{"formula": "clean (100)-oriented TiN surface", "case": "reaction Mo(cht)(CO)3 → Mo(cht)(CO)2* + CO* (Mo(cht)(CO)3 = tricarbonyl(cycloheptatriene)molybdenum) at a full inhibitor layer of 3-hexyne (bound by hexyne → C6H9* + ½ H2; 2.8 per nm²), 1.78 nm² cell", "xc": "optB88-vdW//r2SCAN+rVV10", "remark": "not checked against measurements", "reaction energy (from the separated reactants to the adsorbed products) [eV]": 0.89}
{"formula": "bare Ru(0001) surface", "case": "reaction [C4H7O]* + MoO2Cl2 → Cl* + [C4H7O]MoO2Cl* at a full inhibitor layer of butanal (bound by butanal → C4H7O* + ½ H2; 3.8 per nm²), 1.57 nm² cell", "xc": "optB88-vdW//r2SCAN+rVV10", "remark": "not checked against measurements", "reaction energy (from the separated reactants to the adsorbed products) [eV]": -1.92}
{"formula": "F-terminated amorphous SiO2 (4.1 F nm⁻²)", "case": "reaction F* + MoOCl4 → Cl* + MoOFCl3, 1.45 nm² cell", "xc": "rev-vdW-DF2//r2SCAN+rVV10", "remark": "not checked against measurements; one patch of a glass that a learned potential made; the slab has a lower form", "reaction energy (from the separated reactants to the adsorbed products) [eV]": 0.11, "reaction energy (from the separated reactants to the separated products) [eV]": 0.41, "desorption energy of the gaseous product [eV]": 0.29}
{"formula": "bare Cu(111) surface", "case": "reaction [C2H3O2]* + Ru(PhEt)(Et-chd) → [C2H3O2]Ru(PhEt)* + Et-chd (Ru(PhEt)(Et-chd) = (1-ethyl-1,4-cyclohexadiene)(ethylbenzene)ruthenium) at a full inhibitor layer of acetic acid (bound by AcOH → C2H3O2* + ½ H2; 6.7 per nm²), 1.48 nm² cell", "xc": "r2SCAN+rVV10", "remark": "not checked against measurements", "reaction energy (from the separated reactants to the separated products) [eV]": 1.54}
{"formula": "OH-terminated amorphous HfO2 (6.7 OH nm⁻²)", "case": "reaction [C4H9S]* + GaMe3 → Me* + [C4H9S]GaMe2 (GaMe3 = trimethylgallium) at a full inhibitor layer of butanethiol (bound by BuSH + OH* → C4H9S* + H2O; 3.3 per nm²), less one molecule per cell,, 1.19 nm² cell", "xc": "ωB97M-V//r2SCAN+rVV10", "remark": "not checked against measurements; one patch of a glass that a learned potential made", "reaction energy (from the separated reactants to the separated products) [eV]": 1.91}
{"formula": "wurtzite-type CoO(0001) surface with a bridging OH coverage of 5.7 nm⁻² (model of the native oxide of Co)", "case": "reaction O-H* + Hf(NO3)4 → O-Hf(NO3)3* + HNO3, 1.40 nm² cell", "xc": "HSE06-D3(BJ)//r2SCAN+rVV10", "remark": "not checked against measurements", "reaction energy (from the separated reactants to the adsorbed products) [eV]": -1.44, "reaction energy (from the separated reactants to the separated products) [eV]": -1.42, "desorption energy of the gaseous product [eV]": 0.03}
{"formula": "W(110), with half a layer of O in threefold hollows (2×1)", "case": "reaction Ru(tmm)(CO)3 → Ru(tmm)(CO)2* + CO* (Ru(tmm)(CO)3 = tricarbonyl(trimethylenemethane)ruthenium) at a full inhibitor layer of (dimethylamino)trimethylsilane (bound by SiMe3(NMe2) → SiC3H9* + C2H6N*; 1.2 per nm²), less one molecule per cell,, 1.70 nm² cell", "xc": "optB88-vdW//r2SCAN+rVV10", "remark": "not checked against measurements; other bonds change too", "reaction energy (from the separated reactants to the adsorbed products) [eV]": -0.42}
{"formula": "OH/H-terminated Si0.5Ge0.5(100) (Si-OH and Ge-H on every dimer, alternating from side to side along the row)", "case": "reaction Ge-H* + Ru(EtCp)2 → Ge-Ru(EtCp)* + EtCpH (Ru(EtCp)2 = bis(ethylcyclopentadienyl)ruthenium), 1.22 nm² cell", "xc": "r2SCAN+rVV10", "remark": "not checked against measurements; one random arrangement of the alloy", "reaction energy (from the separated reactants to the adsorbed products) [eV]": -0.22, "reaction energy (from the separated reactants to the separated products) [eV]": 1.57, "desorption energy of the gaseous product [eV]": 1.79}